Compound, Symmetry, System, Theory, Remark, Calculated smallest direct gap [eV], experiment
rock-salt CaSe, Fm-3m, "(001) surface, 17.9 Å film", RPBE, -, 2.415, "bulk CaSe (NaCl structure, Fm-3m): smallest direct gap = 4.9 eV (2 K, at X)"
monoclinic ordered Hf0.5Zr0.5S2, P2/m, -, optB88-vdW, -, 0.904, -
orthorhombic PtF4, Fdd2, "(110) slab, slab thickness = 6.8 Å", DFT (PBE), doubtful: the gap is so narrow that the bands may be crossed or inverted, 0.174, -
SnPtS2Se2, P2/m, "sheet, 3 layers", DFT-LDA, -, 1.107, -
trigonal HfSSe, P3m1, "isolated sheet, layer number N = 1", r2SCAN meta-GGA, -, 1.913, -
W2MoS4Se2, Cm, -, HSE06@PBE, -, 2.063, -
trigonal ordered MgS0.5Se0.5, P3m1, -, HSE06@PBE, -, 3.671, -
corundum-type In2O3, R-3c, "(10-11) surface, 4.6 Å film", HSE06@PBE, -, 2.373, In2O3 (Ia-3): optical gap = 3.75 eV (undoped)